Compound & Case & Functional & Remark & Result \\
\hline
alpha-cristobalite SiO$_2$ (101) surface carrying 4.9 × 10¹⁴ single silanols/cm² & band of the Si-O stretch of O bonded to Hf and Si (mixed with the Hf-O stretch of O bonded to Hf and Si; one mode per cell) at the reacting site after the step Hf-O-H* + TiCl4 → Hf-O-TiCl3* + HCl (earlier: HfCl4 binds at O-H and loses Cl as HCl, then H2O replaces the grafted group's Cl with OH, releasing HCl (three times)), cell covering 1.6 square nanometres & GGA-PBEsol & not checked against measurements; the product may have lower forms; rough, from few k-points & infrared intensity (per cell, summed over both in-plane directions) 180 km/mol \\
(2×2)-O/Ru(0001), 0.25 ML in hcp hollow sites & band of the antisymmetric C-H stretch of CH3 bonded to Ru (2 modes per cell) at the reacting site after the step Pt(MeCp)Me3 → Pt(MeCp)Me2* + Me*, cell covering 1.0 square nanometres & GGA-PBEsol & not checked against measurements; the product may have lower forms & infrared intensity (per cell, field normal to the surface) 0.1 km/mol \\